PBE+D3(BJ) run on gallium monosulfide, 2D slab, parallel bilayer, S-on-Ga stacking finished: unit cell dimension a = 3.606 Å, ⟨dNN⟩ = 2.356 Å, geometric thickness (center to center of the outermost atoms) = 12.39 Å, interlayer separation d (center to center) = 7.726 Å
r2SCAN run on Ta₂W₂CN in P2/m finished: unit cell dimension a = 4.766 Å, lattice parameter b = 3.066 Å, c-axis length = 5.332 Å, density = 16.10 g cm⁻³, ⟨dNN⟩ = 2.137 Å, interaxial angle β in the conventional cell = 90.10 deg
PBE run on In in I4/mmm (remark: doubtful: the cell's symmetry or starting geometry may have kept it from a lower structure) finished: unit cell dimension a = 3.470 Å, c-axis length = 4.570 Å, ⟨dNN⟩ = 3.353 Å [lab value: a = 3.252, c = 4.946 Å (tetragonal, 299 K)]
PBEsol run on gold in I4/mmm finished: unit cell dimension a = 3.455 Å, c-axis length = 2.874 Å, density = 19.07 g cm⁻³, ⟨dNN⟩ = 2.834 Å, mean separation ⟨d⟩ between gold and its 10 closest neighbors = 2.842 Å [lab value: Au (fcc, Fm-3m): density = 19.29 g/cm³ (273 K)]
PBE+D3(BJ) run on cadmium dichloride, 2D slab finished: unit cell dimension a = 3.846 Å, ⟨dNN⟩ = 2.656 Å, geometric thickness (center to center of the outermost atoms) = 2.914 Å
rev-vdW-DF2 run on SnBiSbS₄, 2D slab, parallel bilayer, S-on-S stacking finished: unit cell dimension a = 3.991 Å, ⟨dNN⟩ = 2.783 Å, geometric thickness (center to center of the outermost atoms) = 23.63 Å, interlayer separation d (center to center) = 13.61 Å
LDA run on TaWMo in Fmm2 finished: unit cell dimension a = 3.162 Å, lattice parameter b = 4.510 Å, c-axis length = 13.36 Å, density = 16.06 g cm⁻³, ⟨dNN⟩ = 2.702 Å, mean separation ⟨d⟩ between tantalum and its 8 closest neighbors = 2.756 Å
PBE+D3(BJ) run on niobium(IV) sulfide, 2D slab, 2L, θ = 180°, S atop Nb finished: unit cell dimension a = 3.307 Å, ⟨dNN⟩ = 2.467 Å, geometric thickness (center to center of the outermost atoms) = 9.133 Å, interlayer separation d (center to center) = 5.998 Å
r²SCAN+D3(BJ) run on SnSTe, 2D slab, parallel bilayer, Te-on-Sn stacking finished: unit cell dimension a = 3.871 Å, ⟨dNN⟩ = 2.727 Å, geometric thickness (center to center of the outermost atoms) = 9.683 Å, interlayer separation d (center to center) = 6.437 Å
PBEsol run on TaNb₃As₂P₂ in Pmm2 finished: unit cell dimension a = 3.371 Å, lattice parameter b = 3.379 Å, c-axis length = 11.47 Å, density = 8.536 g cm⁻³, ⟨dNN⟩ = 2.549 Å, mean separation ⟨d⟩ between arsenic and its 6 closest neighbors = 2.588 Å
PBEsol run on Nb4CN2 in I-4m2 finished: unit cell dimension a = 4.377 Å, c-axis length = 8.689 Å, density = 8.214 g cm⁻³, ⟨dNN⟩ = 2.151 Å, mean separation ⟨d⟩ between niobium and its 4 closest neighbors = 2.177 Å
PBE+D3(BJ) run on TaSTe, 2D slab, 2L, θ = 180°, S atop Te finished: unit cell dimension a = 3.486 Å, ⟨dNN⟩ = 2.577 Å, geometric thickness (center to center of the outermost atoms) = 10.26 Å, interlayer separation d (center to center) = 6.886 Å